Sc3PtCu2In3 (space group P-62m) / r²SCAN / interband ε2 (0.5 eV) 32 / interband ε2 (0.75 eV) 49 / interband ε2 (1 eV) 25 / interband ε2 (1.25 eV) 26 / interband ε2 (1.5 eV) 23 / interband ε2 (2 eV) 22